DFT results

* Co3Al2GeO8 (Imm2), neutral V_Co center (4-fold site), 28-atom cell: PBEsol mean radial shift ⟨Δr⟩ of the defect's first neighbours (negative if inward) 0.110 Å, max. displacement of host atoms 0.220 Å
* KSrNbPO6 (F-43m), neutral Sr vacancy, 40-atom cell: r2SCAN mean radial shift ⟨Δr⟩ of the defect's first neighbours (negative if inward) 0.025 Å, max. displacement of host atoms 0.135 Å
* Zr2CO (P4/mmm), neutral Zr vacancy (next to 4 C and 2 O), 32-atom cell: r2SCAN mean radial shift ⟨Δr⟩ of the defect's first neighbours (negative if inward) 0.067 Å, max. displacement of host atoms 0.081 Å
* In3AlP3As (Pm), neutral In vacancy (site 1 of 3), 32-atom cell: PBE mean radial shift ⟨Δr⟩ of the defect's first neighbours (negative if inward) -0.167 Å, max. displacement of host atoms 0.288 Å
* SnGeCSi5 (P1), neutral Ge_C center, 32-atom cell: r2SCAN mean radial shift ⟨Δr⟩ of the defect's first neighbours (negative if inward) 0.368 Å, max. displacement of host atoms 0.374 Å
* Ti4PtNi3Si4 (Pm), neutral V_Ni center (site 1 of 3), 24-atom cell: r2SCAN mean radial shift ⟨Δr⟩ of the defect's first neighbours (negative if inward) -0.129 Å, max. displacement of host atoms 0.149 Å
* BiSb5Te9 (P1), neutral Te vacancy (site 6 of 9), 30-atom cell: r2SCAN+D3(BJ) mean radial shift ⟨Δr⟩ of the defect's first neighbours (negative if inward) -0.152 Å, max. displacement of host atoms 0.857 Å
* ScInN2 (Pmmn), neutral V_N center (next to 4 In and 2 Sc), 32-atom cell: r2SCAN mean radial shift ⟨Δr⟩ of the defect's first neighbours (negative if inward) -0.002 Å, max. displacement of host atoms 0.106 Å